Fm-3m LiBr(110) on P6/mmm Li3N(10-10) by r2SCAN+rVV10 -> interface separation energy 0.629 J m⁻², d_min (film–substrate) 1.91 Å, potential step due to the interface dipole 0.217 eV
Pmmn Cu3Sn(100) on F-43m BAs(110) by r2SCAN+rVV10 (remark: this method failed a lab check: work of separation) -> interface separation energy 1.62 J m⁻²
cubic CdS (110)/KSmS2 (10-14) by r2SCAN+rVV10 -> interface separation energy 0.685 J m⁻², d_min (film–substrate) 2.63 Å, potential step due to the interface dipole 1.47 eV
P-31m SrSb2O6(10-12) on Fd-3m Si(100) by r2SCAN+rVV10 with HSE06 band edges -> VBO (film relative to the substrate) -3.93 eV, CBO (film relative to the substrate) -0.193 eV